Computed values

| compound | symmetry | system | method | remark | result |
|---|---|---|---|---|---|
| nickel monosilicide (NiSi) | Pnma, orthorhombic | freestanding (001) thin film (t = 1.11 nm), 16 atomic layers, both faces Si-terminated and cut 0.59 Å above the next Ni layer, with 5.9 H atoms/nm² adsorbed in an ordered layer on the top face | PBEsol on rescaled r2SCAN geometries | - | DOS(EF) normalised by the number of atoms in the conductor 0.377 states/(eV atom) |
| zirconium disilicide (ZrSi2) | Cmcm, orthorhombic | freestanding (010) thin film (t = 4.71 nm), 31 atomic layers, both faces Si-terminated and cut 2.14 Å above the next Zr layer | r²SCAN | - | DOS at EF 0.272 states/(eV atom) |
| AlPt | P213, cubic | freestanding (100) thin film (t = 0.73 nm), 6 atomic layers, both faces Al/Pt-terminated and cut 0.92 Å above the next Al/Pt layer, with 4.2 O atoms/nm² adsorbed in an ordered layer on the top face | PBEsol on rescaled r2SCAN geometries | - | DOS(EF) normalised by the number of atoms in the conductor 0.373 states/(eV atom) |
| diplatinum silicide (Pt2Si) | I4/mmm, tetragonal | free-standing [001] NW (diameter 0.63 nm), 12 atoms per repeat, as Pt8Si4 | r²SCAN | - | DOS at EF 0.620 states/(eV atom) |
| Rh | Fm-3m | randomly placed Ta atoms on Rh sites, 2.9 per 100 lattice sites | LDA on PBEsol geometries | - | DOS at EF 1.2 states/(eV atom) |
| trivanadium silicide (V3Si) | Pm-3n, cubic | randomly distributed V vacancies, 6.2 per 100 lattice sites, or 8% of the V sites, begun with parallel moments | r2SCAN on PBEsol geometries | this functional tends to overestimate metals' moments | DOS at EF 0.98 states/(eV atom) |
| tungsten carbide (WC) | P-6m2, hexagonal | freestanding (0001) thin film (t = 1.28 nm), 9 atomic layers, both faces W-terminated, with 6.8 O atoms/nm² adsorbed in an ordered layer on the top face | PBEsol + non-self-consistent spin-orbit coupling on rescaled r2SCAN geometries | - | DOS(EF) normalised by the number of atoms in the conductor 0.185 states/(eV atom) |
| RuAl | Pm-3m | randomly placed In atoms on Ru sites, 2.8 per 100 lattice sites, or 6% of the Ru sites | r2SCAN on PBEsol geometries | - | DOS at EF 0.67 states/(eV atom) |
| CoSi2 | Fm-3m | randomly placed Co atoms on Si sites, 5.8 per 100 lattice sites, or 9% of the Si sites, begun with parallel moments | r2SCAN on PBEsol geometries | this functional tends to overestimate metals' moments | DOS at EF 0.37 states/(eV atom) |
| Ru36Al54N10 in amorphous form | - | melt-quenched | LDA on PBEsol geometries | a learned potential made the glass | DOS at EF 0.45 states/(eV atom) |
| Al3Ru2 | I4/mmm, tetragonal | free-standing [100] NW (diameter 0.63 nm), 7 atoms per repeat, as Al4Ru3 | r²SCAN | magnetic here, unlike the bulk, perhaps spuriously; its moments gain little, and may vanish with more k-points | DOS at EF 0.620 states/(eV atom) |
| Ru36Mo24N40 in amorphous form | - | melt-quenched | LDA on PBEsol geometries | some light atoms bonded to each other; not fully relaxed; a learned potential made the glass | DOS at EF 0.59 states/(eV atom) |
| rhodium aluminide (RhAl) | Pm-3m, cubic | randomly distributed substitutional Ti on Al sites, 2.8 per 100 lattice sites, or 6% of the Al sites | LDA on PBEsol geometries | - | DOS at EF 0.30 states/(eV atom) |
| AlOs | Pm-3m, cubic | chemical (antisite) disorder, long-range order parameter 0.75, where 1 is ordered and 0 random, begun with parallel moments | PBEsol | relaxed without spin | DOS at EF 0.56 states/(eV atom); ΔE per atom with respect to the ideal crystal 0.109 eV atom⁻¹ |
| platinum silicide (PtSi) | Pnma, orthorhombic | free-standing [001] NW (diameter 0.95 nm), 28 atoms per repeat, as Pt14Si14 | PBEsol + non-self-consistent spin-orbit coupling on rescaled r2SCAN geometries | partly reconstructed from the ideal cut | smeared DOS at EF (Fermi level inside the gap) 0.235 states/(eV atom) |
| Al3Hf | I4/mmm | free-standing 1.41 nm thick (112) film, D022 structure, 6 atomic layers | r²SCAN | - | DOS at EF 0.388 states/(eV atom) |
| tantalum nitride (TaN) | P-6m2, hexagonal | freestanding (0001) thin film (t = 1.3 nm), 9 atomic layers, both faces Ta-terminated, with 6.7 O atoms/nm² adsorbed in an ordered layer on the top face | PBEsol on rescaled r2SCAN geometries | a slightly lower magnetic state may exist | DOS(EF) normalised by the number of atoms in the conductor 0.304 states/(eV atom) |
| scandium trialuminide (Al3Sc) | Pm-3m, cubic | randomly distributed substitutional Mo on Sc sites, 2.9 per 100 lattice sites, or 12% of the Sc sites | r2SCAN on PBEsol geometries | - | DOS at EF 0.32 states/(eV atom) |
| copper dialuminide (CuAl2) | I4/mcm, tetragonal | randomly distributed substitutional S on Al sites, 2.9 per 100 lattice sites, or 4% of the Al sites | LDA on PBEsol geometries | many defects may have changed form on relaxing | DOS at EF 0.32 states/(eV atom) |
| rhenium (Re) | P63/mmc, hexagonal | free-standing [0001] NW (diameter 1 nm), 24 atoms per repeat | RPBE on rescaled r2SCAN geometries | - | DOS at EF 1.12 states/(eV atom) |
| ruthenium (Ru) | P63/mmc, hexagonal | randomly distributed substitutional Sb on Ru sites, 12.0 per 100 lattice sites | LDA on PBEsol geometries | - | DOS at EF 0.85 states/(eV atom) |
| niobium phosphide (NbP) | I41md, tetragonal | freestanding (112) thin film (t = 1.09 nm), 10 atomic layers, unlike faces with the top one Nb-terminated, with 3.4 N atoms/nm² adsorbed in an ordered layer on the top face | RPBE on rescaled r2SCAN geometries | functionals differ widely on its moments | DOS(EF) normalised by the number of atoms in the conductor 0.435 states/(eV atom) |
| ditantalum nitride (Ta2N) | P-3m1, trigonal | free-standing [0001] NW (diameter 0.79 nm), 18 atoms per repeat, as Ta12N6 | RPBE on rescaled r2SCAN geometries | - | DOS at EF 0.424 states/(eV atom) |
| PtAl2 in amorphous form | - | melt-quenched | r2SCAN on PBEsol geometries | a learned potential made the glass | DOS at EF 0.26 states/(eV atom); energy above the Fm-3m crystal 0.207 eV/atom |
| NiAl | Pm-3m | randomly placed Ti atoms on Al sites, 11.8 per 100 lattice sites, or 24% of the Al sites | LDA on PBEsol geometries | - | DOS at EF 0.50 states/(eV atom) |
| aluminum (Al) | Fm-3m, cubic | randomly distributed substitutional Cu on Al sites, 12.0 per 100 lattice sites | LDA on PBEsol geometries | - | DOS at EF 0.38 states/(eV atom) |
| titanium (Ti) | P63/mmc, hexagonal | freestanding (0001) thin film (t = 0.93 nm), 4 atomic layers | PBEsol on rescaled r2SCAN geometries | the relaxation wasn't fully converged; functionals differ widely on its moments | DOS at EF 1.76 states/(eV atom) |
| titanium nitride (TiN) | Fm-3m, cubic | randomly distributed substitutional W on Ti sites, 12.0 per 100 lattice sites, or 24% of the Ti sites | PBEsol | - | DOS at EF 0.39 states/(eV atom) |